We ran WC on Ag5PdAl (P1) (remark: doubtful: it includes the strain energy of another functional's geometry) and found that its Ag6Al–Pd6Al mixing energy (R-3 endmembers as reference) is -22.49 meV atom⁻¹.